Simulation summary

r²SCAN predicts that RuAuAl2 intermetallic [Cmmm] has a lightness (L*) of 72, an a* (CIELAB colour) of 9, a CIE 1976 b* coordinate of 9 and a colour coordinate C* (CIELAB) of 12.
r²SCAN gives SrAg2Au3 intermetallic [Cmcm] a density of states at the Fermi energy of 0.33 per eV per atom.
r²SCAN + spin-orbit coupling gives Cs3HgCl5 (cesium mercury chloride) [Pnma] a spin splitting ΔE_VB of 0.00 meV, a coefficient α of the SOC-induced valence-band spin splitting of 0.00 eV Å, a conduction-band spin splitting of 0.00 meV and a spin-splitting parameter α of the conduction band of 0.00 eV Å.
r²SCAN+rVV10 predicts that C3H5BrCuN3S [P21/c] has a rate of change of the band gap with pressure of -22.5 meV/GPa, a calculated dE_g/d ln V of 0.35 eV, a calculated volume deformation potential of the minimum direct band gap of 0.15 eV and a bulk modulus under hydrostatic loading of 15.5 GPa.
r²SCAN predicts that La2Pt3CuP4 (lanthanum platinum copper phosphide) [P-4m2] has a real part of the relative permittivity at 633 nm of 4.6 and a dielectric loss factor ε″ at 633 nm wavelength of 12.
r²SCAN+U+rVV10 shifted to the HSE06 gap gives KSrCrCl6 [P-31c] an E_onset (direct absorption, α = 1/μm) of 4.37 eV, a calculated E_onset − E_g of 0.05 eV, an E_onset (direct absorption, α = 10/μm) of 4.99 eV, a linear absorption coefficient (direct transitions, 589 nm) of 0.00 per μm and a maximum theoretical PV efficiency for a 0.5-micrometer-thick absorber (direct absorption only) of 0.0 %.
r²SCAN+rVV10 predicts that C13H13BrO4S [P-1] has an electron DOS effective mass of 4.6 mₑ, an effective density of states for electrons at room temperature of 2.5e+20 cm^-3, an energy separation to the next conduction band of 0.09 eV, a hole mass of 3.9 mₑ, a valence band DOS mass of 4.2 mₑ and an effective density of states for holes at room temperature of 2.2e+20 cm^-3.
r²SCAN gives Ca4Al5Si6 (calcium aluminum silicide) [Cmc2_1] an occupation n_3p per Al atom of 2.1, a centre of gravity of the occupied Al 3p states with respect to the Fermi energy of -4.82 eV, an occupation n_3p per Si atom of 3.5 and a centre of gravity of the occupied Si 3p states with respect to the Fermi energy of -3.07 eV.
r²SCAN shifted to the HSE06 gap gives La2PdO2 [I4/mmm] an ordinary index n_o at 589 nm (E ⊥ c) of 1.70 and a RI at 589 nm (along c) of 3.74.
r²SCAN gives ScHfFeRh [P4mm] a mean Bader atomic volume of scandium of 10.4 Å3, a mean Bader atomic volume of hafnium of 13.4 Å3, a mean Bader atomic volume of iron of 18.4 Å3 and a mean Bader atomic volume of rhodium of 22.1 Å3.
r²SCAN predicts that UCoSn intermetallic [P-62m] has a product of resistivity and electron mean free path along the least favourable axis of 48.8 ×10⁻¹⁶ Ω m² and a charge-current spin polarization P_j of -27 %.
r²SCAN gives PdPtCu3 intermetallic [C2/m] a plasma frequency of 5.52 eV, a r.m.s. Fermi speed of 6.08 ×10⁵ m/s, a ρλ of 10.8 ×10⁻¹⁶ Ω m², a minimum plasma frequency of 4.99 eV, a highest plasma frequency ω_p in any direction of 5.97 eV and a product of bulk resistivity and mean free path (ρ_0λ) along the optimal axis of 10.0 ×10⁻¹⁶ Ω m².